Simulation summary

- TaNbTi2C2 (P3m1, #156): MACE-MPA-0 (machine-learned potential) (remark: without LO-TO splitting) highest zone-center phonon frequency 549 cm-1
- K4Cu4SeS3 (Imm2, #44): HSE (remark: without LO-TO splitting) highest zone-center phonon frequency 301 cm-1